Sr3Pd3Ga2 (space group Cmcm, #63) was studied in r2SCAN, where its colour CIELAB (L*) equals 81, its colour CIELAB (a*) equals -1, its colour CIELAB (b*) equals 9 and its colour CIELAB (C*) equals 9.
Within r2SCAN, CuAuGa2Se4 (space group I-42m, #121) is found to have a mean Bader charge (Cu) of 0.43 e, a mean Bader charge (Au) of 0.01 e, a mean Bader charge (Ga) of 1.06 e and a mean Bader charge (Se) of -0.64 e.
Within r2SCAN, Pd8Ge2As (space group C2/m, #12) is found to have a bulk modulus of 161 GPa.
MgAgIn (space group P-6m2) was studied in r2SCAN, where its mean Bader basin volume (Mg) equals 7.2 Å³, its mean Bader basin volume (Ag) equals 26.4 Å³ and its mean Bader basin volume (In) equals 28.8 Å³.
Eu2BiFeO7 (space group Imma, #74) was studied in r2SCAN+U, where its states at the Fermi level equals 0.34 per eV per atom.
Within r2SCAN, the 193Ir Mössbauer spectrum of Zr4FeIr (space group I422) is found to have an isomer shift against Ir metal (Ir) of 2.82 mm/s.
Within r2SCAN, CuCoSnS4 (space group Imma, #74) is found to have an electron density of states mass of 1.8 m_e, an effective density of conduction states at 300 K of 5.8e+19 per cm³, a distance to the next conduction band of 0.00 eV, a hole mass of 1.6 m_e, a hole density of states mass of 3.2 m_e and an effective density of valence states at 300 K of 1.4e+20 per cm³.
Within HSE06, CsBiSnCl6 (space group P312) is found to have a theoretical band gap of 3.7 eV.